P63/mmc Mg(0001) on I4/mmm TaNi2(001), fit 3 was studied in r2SCAN+rVV10, where its work of separation per unit area equals 3.13 J/m2, its shortest interatomic distance across the interface equals 2.42 angstrom and its work function difference (Mg minus TaNi2) equals -1.35 eV.

Cd2Sn2As3N(110) surface [C2] was studied in r2SCAN, where its surface formation energy equals 0.60 J/m2.